Calculated properties

C substituting for N in delta′-NbN (P63/mmc) (1 in 18) was studied in DFT (PBEsol), where its lattice constant a equals 2.964 Å, its lattice constant c equals 5.494 Å, its mean distance from the doped site to its 6 nearest neighbours equals 2.186 Å and its change in volume per atom equals 0.216 %.
A neutral native Sb interstitial (Sb_i) in GaAlAsSb (P3m1, trigonal) (under -2% of biaxial strain in the (0001) plane (on the ordered crystal's own axes), 36-atom cell, from the pure elements) was studied in DFT-LDA (remark: doubtful), where its defect formation energy equals 2.9 eV.
Within r2SCAN meta-GGA, the ordered Mg0.5Zn0.5O(11-20) surface (P3m1, trigonal) (4.9 Å film) is found to have an electron affinity of 3.1 eV.
Within HSE06@PBE, MgHfAs2 (I-42d, tetragonal) is found to have a theoretical band gap of 1.8 eV.